DFT results

Task: estimate the PBEsol result for 1/2⟨110⟩ edge dislocation with an He interstitial in iridium (space group Fm-3m, No. 225) (b = 1/2⟨110⟩, ξ ∥ ⟨112⟩, (111) glide plane, defect repeated periodically every 9.4 Å along the line).
Answer: distance between He and its closest neighboring atom in the bulk 1.73 Å and Löwdin charge of He in the bulk 0.21 e

Task: estimate the PBEsol result for 1/2⟨111⟩ edge dislocation with an He interstitial in tungsten (space group Im-3m, No. 229) (b = 1/2⟨111⟩, ξ ∥ ⟨112⟩, (110) glide plane, defect repeated periodically every 7.7 Å along the line).
Answer: distance between He and its closest neighboring atom in the bulk 1.88 Å and Löwdin charge of He in the bulk 0.25 e